DFT results

Formula	Symmetry	Case	experiment	Method	Remark	Result
BiLaCa2O6	C2/m	-	-	SevenNet-0 (machine-learned potential)	-	formation enthalpy -2.40 eV per atom
GaY8Sb3Te4	R-3m	-	-	MACE-MPA-0 (machine-learned potential)	-	cell volume per atom 29.5 Å³ per atom
Cr2FeTe4	C2/m	-	-	DFT-PBEsol	-	calculated band gap 0.00 eV
Ru2GdSi2	I4/mmm	-	-	DFT-r2SCAN	-	cell volume per atom 16.7 Å³ per atom
Zn2BeMgS4	I-42m	-	-	DFT-PBEsol	-	formation enthalpy -1.03 eV per atom
AlTi3C2 MAX phase	-	under biaxial strain of -3% in the (11-20) plane	unstrained AlTi3C2 (P63/mmc): a = 3.08, c = 18.58 Å, density 4.21 g/cm³	DFT-r2SCAN	-	cell parameter a 3.011 angstrom; c 18.07 angstrom; mass per unit volume 4.457 g cm⁻³; mean nearest-neighbor separation 2.178 angstrom; minimum first-shell distance around C 2.032 angstrom; longest C bond length in the first coordination shell 2.184 angstrom
MoVTe4	P-3m1	-1% biaxial strain in the (0001) plane	-	SCAN+rVV10	-	magnetic moment per atom 0.17 Bohr magnetons per atom
MnFe7	Cmmm	-	-	DFT-PBEsol	-	mass per unit volume 8.575 g cm⁻³; mean nearest-neighbor separation 2.406 angstrom; cell parameter a 2.778 angstrom; unit cell dimension b 3.930 angstrom; c 15.82 angstrom; average distance from the Mn site to its 8 nearest neighbors 2.407 angstrom
PdGeS	Pca21	-	-	DFT-PBEsol	-	softest optical mode frequency at q = 0 (negative if unstable) 107.9 1/cm; energy at which optical absorption first reaches 10 per micrometre 0.928 eV; optical reflectivity at a wavelength of 589 nm 55.43 %; real part of the complex refractive index at 589 nm 4.846; optical constant k at λ = 589 nm 3.053; real part of the complex refractive index at 193 nm 1.430
TcAg2F6	P-3m1	-	-	PET-MAD-S 1.6 (machine-learned potential)	-	cell volume per atom 12.7 Å³ per atom
NaP3O8	C2/m	-	-	MACE-MPA-0 (machine-learned potential)	without LO-TO splitting	highest phonon wavenumber at q = 0 (without LO–TO splitting) 1236 1/cm
InCuNiPd	Pmmm	-	-	DFT-HSE06	without LO-TO splitting	highest phonon wavenumber at q = 0 (without LO–TO splitting) 221 1/cm